{"compound": "Au2BaTe2", "space_group": "P-3m1, #164", "method": "optB88-vdW", "remark": "doubtful: it includes the strain energy of another functional's geometry", "formation energy from the elements [eV atom⁻¹]": -0.6}